compound & symmetry & system & theory & remark & result \\
\hline
tetragonal Rb2RuCl5Br(100) surface & I4mm & d_slab = 7.0 Å & HSE06 hybrid DFT & - & magnetization M 0.22 Bohr magnetons per atom \\
K2BaMnV2O8 & P-3m1 & neutral O vacancy (5-fold site), 28-atom cell & DFT (PBEsol) & - & total spin magnetic moment of the cell 10 μB; largest local magnetic moment (spin contribution) 4.103 μB \\
tetragonal VFe$_2$Ni$_3$ & P4/mmm & - & r2SCAN meta-GGA & - & magnetization M 1.18 Bohr magnetons per atom \\
tetragonal TaVGe & P4/nmm & neutral Ge-on-vanadium antisite defect (Ge$_{\mathrm{V}}$), simulation box of 24 atoms & DFT (PBEsol) & - & electronic DOS in a window of about ±0.4 eV centered on the Fermi energy 0.566 states/eV per atom \\
monoclinic BaAu$_{11}$Zn & C2/m & - & r2SCAN+SOC & doubtful: it includes the strain energy of another functional's geometry & E$_{form}$ -0.26 eV per atom \\
tetragonal Zn$_3$Se$_2$Te (100) & I-4m2 & 6.1 Å thick layer & N12 & - & calculated minimum direct energy gap 1.695 eV \\
orthorhombic Ti$_2$O$_3$ (titanium(III) oxide) & Immm & - & DFT (PBEsol) & - & electronic DOS in a window of about ±0.4 eV centered on the Fermi energy 0.464 states/eV per atom \\
tetragonal Sr$_3$Zr$_2$RuO$_9$ & P4/mmm & Y dopant on a Sr site (YSr) (site 1 of 2), substitution level 1/6 & HSE12s & - & electronic DOS in a window of about ±0.4 eV centered on the Fermi energy 0.077 states/eV per atom; electron spin polarization in an energy window around E$_F$ -99.98 %; largest local magnetic moment (spin contribution) 1.040 μB \\
tetragonal SnGeSi$_2$O$_8$ & P-4 & neutral Si monovacancy (VSi), 48-atom cell, chemical potentials of the pure elements & DFT (PBEsol) & - & defect formation enthalpy ΔH$_f$ 14.77 eV \\
orthorhombic TaNbNi$_2$Pt$_2$ & Pmm2 & - & optB88-vdW & doubtful: it includes the strain energy of another functional's geometry & enthalpy of mixing ΔH$_{mix}$ from the Pmmn end members NbNiPt and TaNiPt 1.856 meV per atom \\
Sr3Ag2In9 & C2/m & neutral H interstitial, 28-atom cell & HSE06 hybrid DFT & - & electronic DOS in a window of about ±0.4 eV centered on the Fermi energy 0.235 states/eV per atom \\
monoclinic SnGeO$_4$ (001) & C2/m & 14.8 Å thick layer & HSE12 & - & electron affinity (EA) 5.23 eV \\
Cd5ZnS5Se & Cm & - & r2SCAN meta-GGA & - & E$_{form}$ -0.83 eV per atom \\
monoclinic Zn$_3$Al$_2$Sn$_3$N$_8$ & Pm & neutral Zn interstitial (Zn$_{\mathrm{i}}$), simulation box of 32 atoms & HSE06 hybrid DFT & - & electronic DOS in a window of about ±0.4 eV centered on the Fermi energy 0.020 states/eV per atom \\
trigonal Sn$_2$NiF$_6$ & P-3 & 2D form, 2 ML & r2SCAN+rVV10 & doubtful & m$_h$* (harmonic average over directions) 3.656 m_0 \\
tetragonal ScHfTi$_2$Sb$_2$ (100) & I4mm & 5.9 Å thick layer & HSE06 hybrid DFT & doubtful: it includes the strain energy of another functional's geometry & surface formation energy 1.71 J/m^2 \\
tetragonal TaMn$_2$Ge & P4/mmm & Pb dopant on a Ta site (PbTa), substitution level 1/8 & DFT (PBEsol) & - & substitution energy 3.29 eV \\
La5GaTe8 & I-4 & neutral La vacancy (site 2 of 2), 28-atom cell, from the pure elements & HSE06 hybrid DFT & doubtful: it includes the strain energy of another functional's geometry & defect formation enthalpy ΔH$_f$ 5.93 eV \\
rhombohedral Pb$_4$SSe$_2$Te & R3m & neutral Pb monovacancy (VPb) (next to 6 Se), 32-atom cell, chemical potentials of the pure elements & SevenNet-0 (machine-learned potential) & - & defect formation enthalpy ΔH$_f$ 1.30 eV \\
monoclinic Mo$_4$S$_2$Te$_3$Se$_3$ & Pm & - & rev-vdW-DF2 & - & electron band mass 0.63 m_0 \\
trigonal Cs$_2$Sb$_2$Al$_2$O$_7$ & P-3m1 & - & HISS & - & calculated minimum direct energy gap 5.299 eV \\
tetragonal Ti$_2$WAl & P4/mmm & Ga dopant on an Al site (GaAl), substitution level 1/8 & r2SCAN meta-GGA & - & lattice parameter a 3.249 Å; c lattice constant 6.087 Å; average distance from the dopant site to its 14 nearest neighbors 2.964 Å; atomic volume change ΔΩ/Ω$_0$ -0.239 % \\
rhombohedral CoCu$_2$Al (11-20) & R3m & 3.9 Å thick layer & DFT (PBEsol) & - & vacuum work function 4.45 eV \\
VPd & - & film, in (001) orientation,, thickness ≈ 12 Å, Ag substituted for the outermost Pd & DFT (PBEsol) & doubtful & electronic DOS in a window of about ±0.2 eV centered on the Fermi energy 1.194 states/eV per atom \\